cubic BaCdNaSb [F-43m, no. 216]; DFT-HSE06; mean electron effective mass 0.18 electron masses
hexagonal Al2LaLi3 [P6/mmm, no. 191]; DFT-HSE06; volume 21.1 Å³ per atom
rhombohedral BaBr6V [R-3, no. 148]; LDA+U; largest spin moment on one atom 1.177 μB
tetragonal CdMoZr2 [P4/mmm, no. 123]; LAK; formation energy -0.08 eV per atom
La2LiAuIn4 [Amm2]; DFT-HSE06; volume 25.0 Å³ per atom
monoclinic AlLa2Pd4Pt2 [C2/m, no. 12]; PET-OMat-S (machine-learned potential) (remark: without LO-TO splitting); highest zone-center phonon frequency 368 cm⁻¹
NbCo4Pt [F-43m], +1.5% biaxial strain in the (001) plane; DFT-r2SCAN; density of states within about 0.2 eV of the Fermi level 1.003 states/eV per atom; spin polarisation near the Fermi level -65.99 %; largest spin moment on one atom 1.910 μB
monoclinic AlBi2IS4 [C2/m, no. 12]; DFT-HSE06; computed smallest direct gap 2.307 eV
trigonal STaTe3Ti [P3m1, no. 156], keeping the ZrTaSTe3 lattice; MS-PBEl; density of states within about 0.2 eV of the Fermi level 0.638 states/eV per atom
trigonal CaGe2ScZn2 [P-3m1, no. 164]; MACE-MPA-0 (machine-learned potential); shear modulus (Hill average) 40.76 GPa; Young's modulus (Hill average) 100.3 GPa; elastic constant C11 141.0 GPa; elastic constant C12 43.01 GPa; elastic constant C13 38.14 GPa; elastic constant C33 71.07 GPa
RhSn2 [I4/mcm]; HSE12s; density of states within about 0.2 eV of the Fermi level 0.248 states/eV per atom
NbTa5Mo6 [Immm], on the lattice of NbW5Mo6; DFT-HSE06; density of states within about 0.4 eV of the Fermi level 0.577 states/eV per atom